Within PBE+D3(BJ), NbMoSe3Te [P3m1] ((0001) plane strained biaxially by +0.8%) is found to have a (0001) out-of-plane strain of -0.339 %.
Hf2ZrS5Se [P3m1] ((0001) plane strained biaxially by -1.5%) was studied in r²SCAN+D3(BJ), where its (0001) out-of-plane strain equals 0.648 %.
2H-MoTe2 ((0001) plane strained biaxially by -2%) was studied in rev-vdW-DF2, where its (0001) out-of-plane strain equals 1.068 %.
Within PBE, 4H-SiC ((0001) plane strained biaxially by +1.6%) is found to have a (0001) out-of-plane strain of -0.290 %.
TaMoS4 [P-6m2] ((0001) plane strained biaxially by -3.6%) was studied in PBE+D3(BJ), where its (0001) out-of-plane strain equals 0.962 %.
alpha-NaS ((0001) plane strained biaxially by -1%) was studied in PBE, where its (0001) out-of-plane strain equals 0.389 %.
ScInAlGaO6 [R3] ((0001) plane strained biaxially by -0.75%) was studied in PBEsol (remark: doubtful), where its (0001) out-of-plane strain equals 0.609 %.
TaNbS4 [P-6m2] (+0.8% biaxial strain in the (0001) plane) was studied in rVV10, where its (0001) out-of-plane strain equals -0.361 %.
Ge2As2Te5 [P-3m1] (-1% biaxial strain in the (0001) plane) was studied in rev-vdW-DF2, where its (0001) out-of-plane strain equals 1.218 %.
berlinite-type GaPO4 ((0001) plane strained biaxially by -0.75%) was studied in PBE, where its (0001) out-of-plane strain equals 0.379 %.
ordered CoSi0.25Ge0.75 [R3] ((0001) plane strained biaxially by -1%) was studied in PBEsol, where its (0001) out-of-plane strain equals 0.761 %.
Within PBE, Fe4Ta2O9 [P-3c1] ((0001) plane strained biaxially by +1.5%) is found to have a (0001) out-of-plane strain of -1.513 %.
Within rev-vdW-DF2, MoSeTe [P-6m2] (+3.6% biaxial strain in the (0001) plane) is found to have a (0001) out-of-plane strain of -1.743 %.
TaVCSi [R3m] ((0001) plane strained biaxially by +2.25%) was studied in PBE, where its (0001) out-of-plane strain equals -2.532 %.
Within PBEsol, In5GaN6 [P3m1] (+3% biaxial strain in the (0001) plane) is found to have a (0001) out-of-plane strain of -2.253 %.
2H-CrSe2 ((0001) plane strained biaxially by -1%) was studied in rev-vdW-DF2, where its (0001) out-of-plane strain equals 0.550 %.
HfNi6Ge3Si3 [P-6m2] (-2.25% biaxial strain in the (0001) plane) was studied in PBEsol, where its (0001) out-of-plane strain equals 1.332 %.
Within PBE+D3(BJ), Mo3ReS5Se3 [P3m1] ((0001) plane strained biaxially by -1.6%) is found to have a (0001) out-of-plane strain of 0.691 %.
Within PBE+D3(BJ), V2TaMoS8 [P-6m2] ((0001) plane strained biaxially by +1.5%) is found to have a (0001) out-of-plane strain of -0.647 %.
Within PBE, WTeO6 [R-3] (+2% biaxial strain in the (0001) plane) is found to have a (0001) out-of-plane strain of -0.883 %.
Within PBE, rhombohedral Cr2Se3 [R-3] (+1.2% biaxial strain in the (0001) plane) is found to have a (0001) out-of-plane strain of -1.016 %.
Within PBEsol, wurtzite CdSe [P63mc] (+0.8% biaxial strain in the (0001) plane) is found to have a (0001) out-of-plane strain of -0.732 %.
Within rev-vdW-DF2, GeBiSbTe4 [R3m] ((0001) plane strained biaxially by -2%) is found to have a (0001) out-of-plane strain of 2.275 %.
TiSn2Se6 [R-3] ((0001) plane strained biaxially by -0.5%) was studied in PBE+D3(BJ), where its (0001) out-of-plane strain equals 0.636 %.
InGa2AlSe6 [R3] (+0.8% biaxial strain in the (0001) plane) was studied in PBEsol, where its (0001) out-of-plane strain equals -0.588 %.
Within r2SCAN, ordered Ge0.625Si0.375 [P3m1] ((0001) plane strained biaxially by +1.2%) is found to have a (0001) out-of-plane strain of -0.342 %.
Within PBEsol, Li8GeO6 [R-3] ((0001) plane strained biaxially by -0.8%) is found to have a (0001) out-of-plane strain of 0.504 %.
GaSbP6 [R3m] ((0001) plane strained biaxially by -1%) was studied in PBEsol, where its (0001) out-of-plane strain equals 1.410 %.
Within PBEsol, RhCo [P3m1] ((0001) plane strained biaxially by -2.4%) is found to have a (0001) out-of-plane strain of 1.532 %.
Bi2Sb4Te9 [P-3m1] ((0001) plane strained biaxially by -3%) was studied in r²SCAN+D3(BJ), where its (0001) out-of-plane strain equals 3.341 %.
W2Mo2S3Se5 [P3m1] (+1.5% biaxial strain in the (0001) plane) was studied in PBE+D3(BJ), where its (0001) out-of-plane strain equals -0.547 %.
corundum-type Ga2O3 ((0001) plane strained biaxially by +1.6%) was studied in PBEsol, where its (0001) out-of-plane strain equals -1.197 %.